DFT results

Q: What does HSE06 give for the Ca₂Ge₇O₁₆(201) surface (P4̄b2) (outermost layer O, subsurface Ge, from the bulk band edges)?
A: The ionization energy is 8.0 eV.